When AgFe4Pd15 [P4/mmm, no. 123] is calculated with r²SCAN, the bare plasma frequency ω_pl is 5.16 eV, the rms electron group velocity at E_F is 4.90 ×10⁵ m/s, the figure of merit ρ_0λ is 12.2 ×10⁻¹⁶ Ω m², the plasma frequency along the direction where it is lowest is 4.98 eV, the largest intraband plasma frequency is 5.24 eV and the resistivity × MFP along the best axis is 11.2 ×10⁻¹⁶ Ω m².
We ran r²SCAN on N6NbSc3Zr2 [C2/m, no. 12] (remark: metallic, and in good metals electrons carry most of the heat) and found that its bulk-to-shear modulus ratio is 1.45, its longitudinal sound velocity is 8.89 km s⁻¹, its transverse speed of sound is 5.33 km s⁻¹, its Debye-averaged speed of sound is 5.89 km s⁻¹, its characteristic Debye temperature Θ is 779 K and its glass limit of κ_lat is 2.1 W/(m·K).
We ran r²SCAN on GeNi2Sc2 [Immm, no. 71] and found that its G-modulus is 44.9 GPa, its Young's modulus of elasticity is 120 GPa, its lateral contraction ratio ν is 0.34, its crystal density is 5.94 g/cm^3, its incompressibility K is 123 GPa and its universal anisotropy index A^U is 1.5.
When F5FeIn [Immm, no. 71] is calculated with r2SCAN+U, the average iron spin moment with its induced spin polarisation included is 4 Bohr magnetons.